Relaxed structures from a DFT study of Rh on Si's site at the perfect screw dislocation in Si (Fd-3m)

They can include metastable forms and reference structures, such as a clean host or a free molecule. Learned potentials proposed many of the starting structures, and made any amorphous part.

The defect in the dipole's cell (RhSi575, charge +1), relaxed in r2SCAN:
576
Lattice="20.3435 -18.8596 1.9249 19.8426 18.8596 -1.9245 0 0 15.3992" pbc="T T T"
Si 28.895 9.808 -0.953
Si 13.279 8.974 -0.699
Si 26.663 9.057 -0.736
Si 13.275 6.616 -0.629
Si 15.5 9.775 -0.556
Si 24.412 13.007 -0.577
Si 17.763 5.878 -0.466
Si 24.449 5.916 -0.538
Si 19.983 6.68 -0.455
Si 19.973 9.04 -0.498
Si 22.196 9.841 -0.54
Si 15.498 12.134 -0.522
Si 22.188 12.202 -0.486
Si 17.716 12.934 -0.446
Si 17.791 3.521 -0.323
Si 17.694 15.292 -0.309
Si 19.905 16.105 -0.29
Si 13.566 -0.451 0.048
Si 15.732 0.364 -0.03
Si 39.039 0.385 0.016
Si 19.838 18.458 -0.036
Si 32.252 0.312 0.069
Si 5.59 0.443 0.083
Si 24.66 -3.503 0.388
Si 13.501 -2.811 0.362
Si 28.958 0.375 0.383
Si 5.485 2.789 0.362
Si 34.526 3.481 0.414
Si 26.884 -2.704 0.524
Si 11.315 -3.702 0.647
Si 32.315 2.659 0.58
Si 7.716 3.516 0.609
Si 11.306 -6.022 0.723
Si 7.71 5.891 0.702
Si 29.155 -6.642 0.823
Si 30.025 6.655 0.851
Si 30.023 9.017 0.925
Si 9.054 -6.691 1.046
Si 9.925 6.663 1.046
Si 9.926 9.028 0.96
Si 31.354 -5.824 1.146
Si 27.783 5.941 1.146
Si 31.323 -3.421 1.187
Si 27.792 3.602 1.199
Si 12.156 9.789 1.174
Si 25.55 9.842 1.232
Si 12.201 2.68 1.347
Si 14.407 5.846 1.338
Si 25.545 12.209 1.299
Si 6.761 -2.664 1.38
Si 16.63 6.645 1.435
Si 23.33 6.7 1.397
Si 16.624 9.004 1.384
Si 23.321 9.06 1.367
Si 18.845 9.805 1.426
Si 14.375 12.919 1.391
Si 4.543 -3.488 1.502
Si 33.57 -2.784 1.538
Si 25.588 2.774 1.516
Si 14.422 3.487 1.489
Si 21.108 5.902 1.475
Si 18.836 12.163 1.473
Si 21.054 12.967 1.461
Si 10.281 -0.549 1.606
Si 18.919 2.737 1.633
Si 21.133 3.543 1.609
Si 21.025 15.323 1.608
Si 25.548 0.418 1.831
Si 23.37 -0.384 1.907
Si 33.496 -0.44 1.893
Si 2.187 0.416 1.911
Si 12.4 0.355 1.883
Si 18.991 0.384 1.899
Si 35.71 0.367 1.944
Si 16.782 -0.429 1.951
Si 6.671 -0.338 2.03
Si 19.152 -16.122 2.193
Si 21.364 -15.306 2.208
Si 21.288 -3.535 2.204
Si 16.832 -2.784 2.186
Si 23.501 -2.726 2.249
Si 21.349 -12.949 2.34
Si 19.095 -6.695 2.34
Si 21.314 -5.891 2.349
Si 14.618 -3.588 2.292
Si 35.662 2.711 2.288
Si 4.358 3.576 2.288
Si 16.886 -12.216 2.384
Si 23.567 -12.144 2.411
Si 16.881 -9.857 2.432
Si 23.571 -9.785 2.442
Si 19.102 -9.053 2.387
Si 14.631 -5.945 2.425
Si 14.665 -13.019 2.48
Si 25.8 -6.621 2.51
Si 10.151 -2.773 2.514
Si 12.415 -9.096 2.629
Si 25.79 -8.976 2.577
Si 12.416 -6.746 2.634
Si 28.055 -3.486 2.572
Si 31.161 3.499 2.589
Si 28.037 -5.852 2.696
Si 8.81 2.871 2.656
Si 31.155 5.857 2.718
Si 28.822 0.549 2.877
Si 8.705 0.564 2.933
Si 28.896 9.822 2.902
Si 7.934 -5.869 3.037
Si 11.057 5.854 3.037
Si 32.496 -6.711 3.075
Si 28.914 2.859 3.088
Si 26.676 6.69 3.13
Si 13.274 9.005 3.147
Si 26.668 9.053 3.13
Si 7.942 -3.499 3.157
Si 30.267 -2.749 3.196
Si 11.058 3.487 3.181
Si 13.28 6.641 3.22
Si 24.448 5.922 3.317
Si 19.97 9.034 3.349
Si 15.501 9.782 3.294
Si 22.193 9.835 3.306
Si 15.493 12.14 3.327
Si 24.408 12.996 3.262
Si 34.704 -3.585 3.45
Si 24.47 3.566 3.44
Si 17.756 5.871 3.381
Si 19.978 6.675 3.39
Si 22.185 12.195 3.361
Si 17.713 12.94 3.405
Si 3.391 -2.718 3.483
Si 15.562 2.701 3.47
Si 17.78 3.512 3.521
Si 17.689 15.298 3.545
Si 36.917 -2.783 3.555
Si 22.255 2.765 3.552
Si 19.9 16.107 3.566
Si 26.778 -0.342 3.735
Si 3.235 -0.378 3.827
Si 20.109 -0.401 3.848
Si 36.879 -0.429 3.815
Si 15.604 0.357 3.828
Si 22.302 0.413 3.815
Si 19.83 18.458 3.848
Si 13.378 -0.457 3.93
Si 5.401 0.437 3.901
Si 32.511 0.359 3.921
Si 39.082 0.384 3.852
Si 22.491 -16.092 4.108
Si 17.954 -3.566 4.125
Si 20.166 -2.754 4.1
Si 18.034 -15.341 4.153
Si 24.646 -3.485 4.236
Si 13.487 -2.803 4.21
Si 30.395 -0.553 4.184
Si 5.47 2.796 4.213
Si 18.012 -12.984 4.289
Si 24.688 -12.929 4.338
Si 20.231 -12.177 4.275
Si 20.226 -9.818 4.314
Si 15.758 -6.723 4.337
Si 22.445 -6.654 4.298
Si 17.976 -5.923 4.26
Si 34.522 3.489 4.27
Si 13.544 -12.239 4.449
Si 15.761 -9.082 4.373
Si 22.448 -9.014 4.353
Si 24.667 -5.848 4.393
Si 26.866 -2.67 4.355
Si 32.302 2.685 4.422
Si 26.91 -12.145 4.507
Si 13.542 -9.886 4.511
Si 26.913 -9.791 4.517
Si 11.255 -3.527 4.46
Si 7.655 3.687 4.496
Si 11.265 -5.903 4.558
Si 7.668 6.005 4.569
Si 29.151 -6.682 4.684
Si 30.022 6.658 4.702
Si 29.142 -9.039 4.761
Si 9.929 9.025 4.816
Si 30.021 9.018 4.773
Si 9.05 -6.673 4.903
Si 9.92 6.668 4.893
Si 31.402 -6.015 5.005
Si 27.802 5.892 5.029
Si 31.412 -3.696 5.066
Si 27.811 3.526 5.113
Si 12.161 9.769 5.056
Si 25.537 9.861 5.077
Si 25.532 12.218 5.149
Si 6.769 -2.696 5.201
Si 12.211 2.652 5.226
Si 14.405 5.839 5.186
Si 23.321 6.704 5.246
Si 16.623 9.003 5.233
Si 23.316 9.063 5.217
Si 4.548 -3.505 5.34
Si 14.43 3.474 5.343
Si 21.101 5.906 5.323
Si 16.63 6.641 5.286
Si 18.847 9.805 5.276
Si 18.838 12.165 5.321
Si 14.38 12.912 5.252
Si 21.06 12.97 5.311
Si 33.595 -2.812 5.386
Si 25.584 2.784 5.373
Si 8.683 0.533 5.456
Si 18.91 2.738 5.478
Si 21.123 3.549 5.454
Si 21.034 15.329 5.456
Si 6.564 -0.372 5.737
Si 18.972 0.384 5.723
Si 25.672 0.437 5.658
Si 33.661 -0.458 5.75
Si 16.78 -0.431 5.754
Si 23.453 -0.373 5.753
Si 2.192 0.413 5.814
Si 35.825 0.358 5.796
Si 12.297 0.326 5.877
Si 19.167 -16.123 6.041
Si 16.825 -2.784 6.026
Si 21.377 -15.314 6.056
Si 14.614 -3.591 6.136
Si 21.292 -3.527 6.058
Si 23.507 -2.716 6.107
Si 35.675 2.701 6.129
Si 4.356 3.574 6.145
Si 21.356 -12.956 6.189
Si 16.887 -12.211 6.237
Si 19.103 -9.049 6.24
Si 19.096 -6.691 6.194
Si 21.316 -5.885 6.201
Si 14.666 -13.013 6.34
Si 23.574 -12.153 6.262
Si 16.882 -9.852 6.285
Si 23.568 -9.796 6.291
Si 14.632 -5.948 6.266
Si 25.794 -9.014 6.421
Si 12.408 -6.731 6.438
Si 25.789 -6.652 6.354
Si 28.01 -3.506 6.393
Si 8.817 2.757 6.364
Si 12.41 -9.088 6.453
Si 28.013 -5.871 6.54
Si 10.161 -2.883 6.507
Si 31.127 3.479 6.452
Si 31.138 5.848 6.567
Si 30.364 -0.591 6.674
Si 10.262 -0.576 6.782
Si 28.893 9.816 6.751
Si 7.918 -5.865 6.895
Si 30.258 -2.9 6.913
Si 11.04 5.848 6.883
Si 32.507 -6.742 6.986
Si 7.913 -3.499 7.035
Si 28.907 2.763 7.049
Si 11.026 3.48 7.005
Si 26.656 6.728 6.955
Si 13.28 8.971 7.006
Si 26.657 9.075 6.965
Si 13.276 6.614 7.072
Si 15.501 9.774 7.146
Si 24.413 13.003 7.122
Si 17.764 5.878 7.234
Si 24.441 5.927 7.163
Si 19.985 6.68 7.245
Si 19.974 9.039 7.202
Si 22.197 9.84 7.159
Si 15.497 12.134 7.184
Si 22.188 12.201 7.214
Si 34.706 -3.593 7.312
Si 3.409 -2.721 7.327
Si 15.581 2.71 7.329
Si 24.455 3.572 7.291
Si 17.715 12.935 7.257
Si 36.914 -2.785 7.417
Si 22.241 2.768 7.396
Si 17.794 3.521 7.377
Si 17.692 15.293 7.398
Si 19.903 16.105 7.414
Si 32.385 0.306 7.616
Si 22.282 0.414 7.63
Si 3.362 -0.377 7.693
Si 13.569 -0.449 7.748
Si 20.078 -0.4 7.681
Si 26.648 -0.379 7.688
Si 36.865 -0.436 7.713
Si 15.735 0.366 7.67
Si 39.052 0.382 7.725
Si 19.829 18.456 7.683
Si 5.588 0.441 7.786
Si 20.156 -2.753 7.948
Si 28.76 0.545 7.93
Si 22.489 -16.092 7.971
Si 18.04 -15.341 7.997
Si 17.944 -3.561 7.972
Si 18.016 -12.984 8.137
Si 20.233 -12.179 8.121
Si 22.441 -6.661 8.148
Si 17.968 -5.92 8.11
Si 24.644 -3.504 8.085
Si 13.503 -2.81 8.062
Si 5.483 2.787 8.064
Si 34.52 3.464 8.105
Si 24.689 -12.929 8.199
Si 20.226 -9.822 8.162
Si 15.754 -9.082 8.224
Si 22.446 -9.019 8.201
Si 15.748 -6.722 8.189
Si 24.661 -5.863 8.239
Si 26.863 -2.702 8.226
Si 32.302 2.639 8.235
Si 13.527 -12.231 8.3
Si 11.316 -3.7 8.347
Si 7.714 3.512 8.311
Si 26.904 -12.129 8.406
Si 13.526 -9.866 8.359
Si 26.908 -9.779 8.395
Si 11.307 -6.02 8.423
Si 7.709 5.887 8.405
Si 29.144 -6.676 8.531
Si 29.143 -9.036 8.614
Si 30.02 6.665 8.556
Si 30.024 9.025 8.627
Si 9.054 -6.685 8.748
Si 9.923 6.657 8.749
Si 9.924 9.021 8.667
Si 31.367 -5.928 8.863
Si 31.357 -3.57 8.934
Si 27.76 3.679 8.931
Si 27.767 5.998 8.864
Si 12.157 9.771 8.89
Si 25.55 9.845 8.94
Si 12.201 2.68 9.049
Si 14.407 5.847 9.042
Si 25.545 12.211 9.002
Si 6.761 -2.665 9.08
Si 16.631 6.645 9.136
Si 23.329 6.703 9.103
Si 16.624 9.004 9.086
Si 23.32 9.063 9.07
Si 18.846 9.805 9.127
Si 14.372 12.919 9.097
Si 4.543 -3.491 9.202
Si 33.573 -2.809 9.234
Si 25.573 2.791 9.217
Si 14.423 3.488 9.191
Si 21.108 5.903 9.178
Si 18.836 12.163 9.175
Si 21.054 12.966 9.162
Si 10.282 -0.548 9.305
Si 18.92 2.737 9.336
Si 21.134 3.544 9.314
Si 21.025 15.322 9.31
Si 25.497 0.434 9.53
Si 33.45 -0.468 9.573
Si 23.335 -0.379 9.608
Si 35.675 0.347 9.638
Si 2.18 0.414 9.62
Si 12.402 0.356 9.584
Si 18.993 0.385 9.607
Si 16.784 -0.427 9.655
Si 6.672 -0.339 9.731
Si 19.156 -16.124 9.896
Si 21.366 -15.308 9.91
Si 21.283 -3.536 9.904
Si 16.833 -2.783 9.887
Si 23.492 -2.722 9.949
Si 21.348 -12.952 10.041
Si 19.093 -6.698 10.042
Si 14.619 -3.586 9.992
Si 35.65 2.695 9.984
Si 4.357 3.575 9.99
Si 16.882 -12.223 10.083
Si 23.565 -12.148 10.112
Si 16.878 -9.862 10.132
Si 23.566 -9.791 10.142
Si 19.099 -9.057 10.088
Si 14.632 -5.944 10.125
Si 21.311 -5.892 10.05
Si 14.659 -13.03 10.177
Si 25.789 -6.633 10.208
Si 10.152 -2.771 10.214
Si 12.416 -9.092 10.33
Si 25.783 -8.986 10.277
Si 12.417 -6.743 10.335
Si 28.032 -3.512 10.259
Si 31.159 3.47 10.273
Si 28.02 -5.87 10.394
Si 28.806 0.54 10.404
Si 8.81 2.87 10.357
Si 31.156 5.836 10.406
Si 8.706 0.564 10.633
Si 28.897 9.823 10.606
Si 7.935 -5.867 10.739
Si 11.057 5.853 10.74
Si 32.499 -6.736 10.81
Si 30.247 -2.81 10.836
Si 28.913 2.837 10.76
Si 26.668 9.061 10.844
Si 7.943 -3.498 10.858
Si 11.058 3.486 10.883
Si 13.281 6.639 10.927
Si 26.676 6.7 10.858
Si 13.274 9.003 10.861
Si 24.449 5.924 11.024
Si 15.501 9.783 10.996
Si 22.193 9.835 11.009
Si 15.492 12.141 11.031
Si 24.409 12.996 10.964
Si 17.757 5.87 11.083
Si 19.978 6.674 11.093
Si 19.971 9.034 11.051
Si 22.186 12.194 11.062
Si 17.712 12.942 11.106
Si 34.694 -3.584 11.163
Si 3.391 -2.72 11.184
Si 15.564 2.701 11.172
Si 17.781 3.511 11.224
Si 24.474 3.568 11.153
Si 17.685 15.3 11.247
Si 36.906 -2.783 11.261
Si 22.259 2.766 11.259
Si 19.897 16.108 11.266
Si 26.788 -0.332 11.38
Si 3.237 -0.379 11.53
Si 36.819 -0.432 11.538
Si 15.605 0.357 11.531
Si 22.312 0.414 11.536
Si 19.822 18.46 11.544
Si 13.379 -0.457 11.631
Si 20.116 -0.399 11.56
Si 32.392 0.304 11.612
Si 5.402 0.437 11.602
Si 39.039 0.379 11.564
Si 22.49 -16.094 11.812
Si 17.956 -3.566 11.826
Si 20.169 -2.753 11.804
Si 30.259 -0.64 11.753
Si 18.023 -15.351 11.851
Si 24.653 -3.477 11.928
Si 13.488 -2.802 11.911
Si 5.471 2.797 11.914
Si 18.007 -12.991 11.989
Si 24.687 -12.929 12.04
Si 20.227 -12.181 11.975
Si 20.225 -9.82 12.014
Si 15.758 -6.725 12.038
Si 22.447 -6.652 11.999
Si 17.976 -5.923 11.961
Si 26.87 -2.651 12.043
Si 34.505 3.469 11.964
Si 13.541 -12.246 12.146
Si 15.759 -9.085 12.073
Si 22.447 -9.013 12.054
Si 24.67 -5.84 12.092
Si 32.288 2.647 12.111
Si 26.909 -12.144 12.209
Si 13.541 -9.892 12.21
Si 26.912 -9.789 12.218
Si 11.256 -3.526 12.161
Si 7.655 3.689 12.197
Si 11.266 -5.902 12.259
Si 7.67 6.008 12.269
Si 29.145 -6.676 12.387
Si 30.031 6.64 12.398
Si 29.138 -9.034 12.464
Si 9.929 9.033 12.516
Si 30.023 9.005 12.47
Si 9.05 -6.672 12.605
Si 9.921 6.675 12.593
Si 31.386 -5.989 12.717
Si 27.821 5.851 12.732
Si 31.366 -3.662 12.776
Si 27.85 3.467 12.824
Si 12.155 9.791 12.762
Si 25.537 9.863 12.786
Si 6.77 -2.696 12.901
Si 12.211 2.65 12.926
Si 14.406 5.836 12.889
Si 16.624 9.002 12.933
Si 23.316 9.062 12.92
Si 25.532 12.219 12.854
Si 4.549 -3.505 13.041
Si 14.43 3.471 13.044
Si 21.102 5.905 13.026
Si 16.629 6.641 12.986
Si 23.322 6.702 12.951
Si 18.847 9.805 12.975
Si 18.84 12.165 13.02
Si 14.376 12.92 12.952
Si 21.06 12.971 13.01
Si 33.563 -2.812 13.088
Si 25.608 2.772 13.076
Si 8.686 0.533 13.155
Si 18.912 2.738 13.18
Si 21.125 3.548 13.159
Si 21.036 15.33 13.153
Si 6.567 -0.371 13.436
Si 18.974 0.384 13.43
Si 25.75 0.429 13.363
Si 33.498 -0.474 13.508
Si 16.783 -0.432 13.457
Si 23.507 -0.37 13.462
Si 35.709 0.34 13.519
Si 2.187 0.415 13.511
Si 12.296 0.325 13.577
Si 19.156 -16.126 13.743
Si 16.826 -2.784 13.727
Si 21.369 -15.314 13.757
Si 14.614 -3.593 13.836
Si 21.302 -3.525 13.759
Si 23.522 -2.716 13.807
Si 35.652 2.691 13.832
Si 4.356 3.579 13.844
Si 21.355 -12.954 13.889
Si 16.879 -12.219 13.936
Si 19.101 -9.051 13.939
Si 19.098 -6.691 13.895
Si 21.319 -5.884 13.902
Si 14.659 -13.028 14.037
Si 23.576 -12.146 13.962
Si 16.879 -9.858 13.984
Si 23.577 -9.785 13.991
Si 14.632 -5.949 13.965
Si 25.804 -8.991 14.12
Si 12.408 -6.734 14.137
Si 25.812 -6.621 14.053
Si 28.062 -3.424 14.073
Si 8.818 2.757 14.063
Si 12.41 -9.092 14.152
Si 28.039 -5.81 14.239
Si 10.161 -2.883 14.207
Rh 30.42 -0.296 14.202
Si 31.163 3.467 14.157
Si 31.149 5.837 14.267
Si 30.266 -2.565 14.532
Si 10.262 -0.576 14.483
Si 7.918 -5.865 14.596
Si 11.04 5.849 14.581
Si 32.494 -6.711 14.693
Si 7.913 -3.499 14.736
Si 28.988 2.63 14.726
Si 11.026 3.481 14.704
Si 26.669 6.703 14.65
Si 34.692 -3.586 15.01
Si 3.41 -2.72 15.025
Si 15.58 2.707 15.029
Si 24.468 3.559 14.99
Si 36.904 -2.783 15.116
Si 22.251 2.764 15.096
Si 22.309 0.409 15.33
Si 3.366 -0.375 15.385
Si 20.096 -0.4 15.381
Si 26.764 -0.38 15.413
Si 36.844 -0.432 15.398
Si 20.161 -2.752 15.647
Si 22.487 -16.089 15.67
Si 18.023 -15.35 15.697
Si 17.948 -3.56 15.672
Si 18.009 -12.991 15.836
Si 20.228 -12.182 15.82
Si 22.446 -6.659 15.847
Si 17.969 -5.919 15.809
Si 24.693 -12.923 15.897
Si 20.226 -9.823 15.861
Si 15.755 -9.081 15.923
Si 22.448 -9.017 15.9
Si 15.749 -6.722 15.888
Si 24.669 -5.859 15.939
Si 13.532 -12.232 15.998
Si 26.907 -12.117 16.104
Si 13.528 -9.868 16.056
Si 26.916 -9.764 16.092
Si 29.15 -9.01 16.31
